crystal	symmetry	case	theory	γ_surf [J m⁻²]
Ti5Mg5La6O24	P-1, no. 2	(010) facet	r2SCAN	1.2
CdInSbTe	R3m	(11-23) surface	r2SCAN+rVV10	0.4
Mn3VTiZr	P-3m1, no. 164	(10-10) facet	r2SCAN	2.0
Cu4MgSc	F-43m, no. 216	(311) facet	r2SCAN	1.6
Nb2Mn	I4/mmm	(110) surface, no spin	r2SCAN	2.6
Pd4Ni2Y	Cmmm, no. 65	(131) facet	PBEsol	1.9
Ti2P	Pnnm, no. 58	(100) facet	r2SCAN	2.1
Al2Mn6NbTi3	P3m1, no. 156	(10-13) facet	r2SCAN	2.2
As	R-3m, no. 166	(0001) facet	r2SCAN+rVV10	0.2
MoCs8As14S4	C2, no. 5	(10-3) facet	r2SCAN+rVV10	0.1
CoCrErSi2	P4/nmm, no. 129	(201) facet	r2SCAN	1.9
TiMn2Si	P4/mmm, no. 123	(100) facet	r2SCAN	1.9
BiBeLi	P6_3mc, no. 186	(10-12) facet	r2SCAN+rVV10	0.8
LiV3Te4	P63/mmc	(10-10) surface	r2SCAN+rVV10	0.7
Al2Ge2O7	C2/c, no. 15	(11-2) facet	r2SCAN	1.4
L11 PtCu	R-3m	(01-15) surface	r2SCAN	2.0
Au2MoO6	P42/mnm	(201) surface	r2SCAN	0.0
TcRePb2O6	Imma, no. 74	(010) facet	r2SCAN	0.9
CrV3Zr4As4	P2_1/m, no. 11	(102) facet	r2SCAN	1.9
Co2VSi	Fm-3m	(331) surface	r2SCAN	2.6
FeCsO2	Pnma, no. 62	(011) facet	r2SCAN+U	0.8
GaCr2NbC2	P6_3/mmc, no. 194	(10-10) facet	r2SCAN	1.9
V2NbSi	P4_2/mmc, no. 131	(112) facet	r2SCAN	2.2
PdMgSr4Si2	I4/mcm, no. 140	(211) facet	r2SCAN	0.6